Calculations on Al₂In₂NSb₃ (P3m1, trigonal) with DFT (PBEsol) yield a bulk modulus of 55 GPa.
With hybrid DFT (HSE06), we obtain for EuOH (R-3m) (-4.5% biaxial strain in the (0001) plane) a computed band gap of 2.51 eV.